DFT results

At the optB88-vdW level, a (11-20) slab of Al6CuPt3 (P3m1, #156) (4.2 Å film) (remark: doubtful) shows an electronic DOS in a window of about ±0.2 eV centered on the Fermi energy of 0.430 states/eV per atom.
According to rVV10, Ti2NbMn3 (P4/mmm) has an electronic DOS in a window of about ±0.4 eV centered on the Fermi energy of 1.017 states/eV per atom.
According to TM, a neutral iridium monovacancy in Ca3GaIr2 (R-3c, #167) (24-atom cell, from the pure elements) (remark: doubtful: it includes the strain energy of another functional's geometry) has an E_form of 0.93 eV.
According to r2SCAN+D3(BJ)-ATM+SOC, the (110) surface of HfPdAgAl (F-43m) (6.8 Å film) (remark: doubtful) has an electronic DOS in a window of about ±0.2 eV centered on the Fermi energy of 0.677 states/eV per atom.
At the DFT (r2SCAN) level, Ag7Cu2 (C2/m) shows a formation energy from the elements of 0.05 eV/atom.
At the r2SCAN+D3(BJ) level, Cu2NbTi2W (P4mm, #99) shows a volume of 14.7 Å3/atom.
According to DFT (r2SCAN), bismuth replacing aluminum in B2 AlIr (Pm-3m, #221) (1 in 16) has a lattice constant a of 3.030 Å, a mean dopant–neighbour distance over the 8 closest atoms of 2.728 Å and a lattice volume change on a per-atom basis of 3.678 %.
At the DFT (r2SCAN) level, a (10-10) slab of In3NiRh2 (P-3m1, #164) (11.6 Å film) shows an average nearest-neighbor distance of 2.650 Å, an extent of the slab's atomic coordinates along the surface normal of 10.48 Å and a minimum interatomic distance of 2.482 Å.
According to PET-MAD-S 1.6 (machine-learned potential), BiSn2Zn (R3m, #160) has a bulk modulus of 50 GPa.
According to revTPSS, Cr2KO8RbSr (R3m, #160) (remark: doubtful: it includes the strain energy of another functional's geometry) has a formation energy from the elements of -2.06 eV/atom.
At the r2SCAN+D3(BJ) level, a (100) slab of S2Sc5 (C2/c, #15) (14.5 Å film) (remark: doubtful: it includes the strain energy of another functional's geometry) shows a surface formation energy of 1.69 J/m².
At the HSEsol level, a (001) slab of PtV11 (Immm, #71) (12.4 Å film) shows an electronic DOS in a window of about ±0.2 eV centered on the Fermi energy of 0.809 states/eV per atom.
At the optPBE-vdW level, iron replacing cobalt in CoGePtSi (Pmc2_1, #26) (1 in 8) shows an electronic DOS in a window of about ±0.4 eV centered on the Fermi energy of 0.322 states/eV per atom.
According to r2SCAN+SOC, a neutral zinc monovacancy in Pd2Pt5Zn (C2/m, #12) (32-atom cell) has an electronic DOS in a window of about ±0.4 eV centered on the Fermi energy of 0.989 states/eV per atom.
At the DFT (r2SCAN) level, a (010) film of AuPd6Zn2 (about 11 Å thick ({001} on the underlying tetragonal axes)) shows a workfunction of 4.89 eV.
At the DFT (r2SCAN) level, a (100) film of Co3Ga (about 7 Å thick) (remark: doubtful) shows a workfunction of 4.48 eV.
According to DFT (r2SCAN), neutral palladium on the iron site in Fe2PdRh (P4/mmm, #123) (32-atom cell, from the pure elements) has an E_form of 0.14 eV.
According to SevenNet-l3i5 (machine-learned potential), a neutral ruthenium monovacancy in AsMgRu (P-62m, #189) (54-atom cell, from the pure elements) (remark: doubtful: it relaxed to a cell whose proportions differ from the given one's by over 8%) has an E_form of 0.48 eV.
At the MACE-MPA-0 (machine-learned potential) level, Pb substituting for In in SrLa2InN (P2/m) (1 in 6) shows a substitution energy E_sub of -0.51 eV.
At the DFT-PBEsol level, a (11-20) slab of Al4PdSi (R-3m, #166) (4.2 Å film) shows a surface formation energy of 1.20 J/m².
At the DFT-PBEsol level, Bi2Rh2Y (Pmmn, #59) shows a calculated VBM–CBM gap of 0.00 eV.
According to hybrid DFT (HSE06), MgHgZn2Te4 (I-42m) has a formation energy from the elements of -0.62 eV/atom.
According to hybrid DFT (HSE06), arsenic replacing tellurium (site 2 of 7) in Cd2Hg2Te7Zn3 (Cm, #8) (1 in 21) has a calculated electronic gap between occupied and empty levels of 0.000 eV.
According to DFT (r2SCAN), Nb2Pt2Ag3Pd5 (Cm) has a volume of 15.8 Å3/atom.
According to HISS, a (100) slab of HgNaPS4 (I-4, #82) (15.9 Å film) (remark: doubtful: it includes the strain energy of another functional's geometry) has a surface formation energy of 0.08 J/m².
According to GAM, a (10-10) slab of Co3FeNi8 (P-31m, #162) (11.0 Å film) has a workfunction of 4.32 eV.
According to MACE-MPA-0 (machine-learned potential), copper replacing nickel in GaNi2Sc3 (P4/mmm, #123) (1 in 8) has a substitution energy E_sub of 0.43 eV.
At the r2SCAN+D3(BJ) level, a sheet of Hf2Se3Te (Pm, #6) (2 layers) (remark: doubtful) shows an ionization potential (IP) of 5.22 eV.
At the DFT-PBEsol level, a neutral Ru interstitial in Ba2RuN2 (I4/mmm) (25-atom cell, from the pure elements) (remark: doubtful) shows an E_form of 2.46 eV.
At the mBEEF level, BaMg2 (P6_3/mmc, #194) shows an electronic DOS in a window of about ±0.4 eV centered on the Fermi energy of 0.758 states/eV per atom.
According to DFT (r2SCAN), a (100) slab of InLu2Ni2 (P4/mbm, #127) (3.6 Å film) has an electronic DOS in a window of about ±0.2 eV centered on the Fermi energy of 0.643 states/eV per atom.
According to DFT (r2SCAN), PuOs2Si2 (I4/mmm) has a net magnetization of 1.08 μB/atom.